| compound | symmetry | system | method | remark | result |
|---|---|---|---|---|---|
| Y2O3 | Ia-3 | interstitial aluminum diffusion, bixbyite, 1+ charge state | HSE06 hybrid DFT | - | ΔE_m for 3D migration 0.90 eV |
| kappa-Co3AlC | Pm-3m | - | r2SCAN meta-GGA | - | total magnetic moment per atom 0.57 Bohr magnetons per atom |
| BaSi6ON8 | Imm2 | point defect C_O | r2SCAN with HSE06 band edges | - | ZPL energy for electron capture by the 0 charge state 2.92 eV; lattice relaxation energy for electron capture by the 0 charge state 2.98 eV; mean phonon energy ħω for electron capture at q = 0 27 meV; lower bound on the HR factor for electron capture at charge 0 108.9; configuration-coordinate crossing-point barrier for electron capture by the 0 charge state 0.00 eV |
| YCu2O4 | I41/a | (211) surface, ending in O over YO2, from the bulk band edges | HSE06 hybrid DFT | - | CBM depth below vacuum 4.69 eV |
| monoclinic HfO2 | P21/c | In on Hf's site next to S on O's site | HSE06 hybrid DFT | a level of In_Hf–S_O may be missing | pairing energy (positive means attraction) for Fermi energy at mid-gap 0.69 eV; pairing energy (positive means attraction) for Fermi energy at the conduction band edge 0.57 eV; pairing energy (positive means attraction) for neutral defects 1.77 eV |
| Zr0.75Ti0.25 | P63/mmc | configurationally random alloy | r2SCAN meta-GGA | - | average first-neighbour Ti–Ti interatomic distance 3.05 Å; mean Ti–Zr NN distance 3.12 Å; average first-neighbour Zr–Zr interatomic distance 3.17 Å |
| ZrCaO3 | R3c | neutral point defect v_O, oxygen-rich environment | r2SCAN meta-GGA | - | formation energy of the unrelaxed defect 7.14 eV; change in total magnetic moment 0.0 μB |
| Cu3As2O8 | P-1 | (100) surface plane, a half layer of Cu termination above O, O, Cu, O and As | r2SCAN meta-GGA | - | filled surface-state position with respect to the VB maximum 0.11 eV; onset of empty surface states below the bulk CB edge 0.65 eV; tensile surface stress τ averaged over in-plane directions 0.5 N/m |